Ga2MgO8V3 (space group C2, #5) by r²SCAN → ΔHf -2.50 eV/atom
β-TaON (space group P21/c), interstitial Ta, in the growth that favours it most by r2SCAN with HSE06 band edges (remark: further charges may be stable) → formation energy with the Fermi level at midgap 2.52 eV